Simulation summary

Q: What does r2SCAN with hybrid band edges give for amorphous Ta0.7B0.3O2.2 on 4H-SiC (remark: a learned potential made the glass)?
A: The band offset VBM(semiconductor) − VBM(insulator) is 2.321 eV.

Task: estimate the r2SCAN+rVV10 result for cubic LaAlO$_3$ (110) covered by PdSb$_2$ (110).
Answer: shortest nearest-neighbor distance across the interface 2.12 Å and interface dipole potential 0.78 eV

Q: What does r2SCAN+rVV10 give for PbTi$_3$O$_7$ (001) covered by Cu (111)?
A: The shortest nearest-neighbor distance across the interface is 1.99 Å and the interface dipole potential is 0.13 eV.

Q: What does r2SCAN with hybrid band edges give for the a-Zr$_{0.6}$Ga$_{0.4}$O$_{1.1}$N$_{0.47}$/4H-SiC interface (remark: a learned potential made the glass)?
A: The band offset VBM(semiconductor) − VBM(insulator) is 1.102 eV.

Task: estimate the r2SCAN+rVV10 result for F-43m InP(110) on P-4m2 AlInP2(100) [zincblende (110)].
Answer: work of separation per unit area 2.00 J/m^2, shortest nearest-neighbor distance across the interface 2.36 Å and interface dipole potential -0.18 eV

Task: estimate the r2SCAN+rVV10 with HSE06 band edges result for the Sc$_2$O$_3$ (100)/ZrGeO$_4$ (001) interface.
Answer: band offset VBM(film) − VBM(substrate) 0.38 eV and band offset CBM(film) − CBM(substrate) 0.24 eV

Task: estimate the r2SCAN+rVV10 result for the zircon-structured YVO$_4$ (100)/In (101) interface (remark: this method failed a lab check: a work of adhesion's change between two substrates).
Answer: interface separation energy 0.48 J/m^2, metal–substrate work of adhesion W$_a$ (not exceeding 2σ_metal) 0.48 J/m^2 and Young–Dupré contact angle 94 degrees

Q: What does r2SCAN+rVV10 with HSE06 band edges give for the InGaAs$_2$ (112) [zincblende (110)]/Ca$_3$SnO (110) interface?
A: The band offset VBM(film) − VBM(substrate) is -0.84 eV and the band offset CBM(film) − CBM(substrate) is -0.52 eV.

Task: estimate the r²SCAN result for the AlGaSb$_2$ (001)/Ru interface.
Answer: γ$_{int}$ 1.03 J/m^2

Task: estimate the r2SCAN+rVV10 result for MgNb$_2$O$_6$ (100) covered by TaO$_2$ (100).
Answer: shortest nearest-neighbor distance across the interface 2.03 Å and interface dipole potential 2.53 eV

Task: estimate the r2SCAN+rVV10 with HSE06 band edges result for the Si$_3$N$_4$ (10$\bar{1}$0) (β-silicon nitride type)/Pt (001) interface.
Answer: electron injection barrier 3.92 eV

Task: estimate the r2SCAN+rVV10 with HSE06 band edges result for Ni(111) on TiO2-ended SrTiO3(001) (cubic perovskite structure).
Answer: electron injection barrier 0.46 eV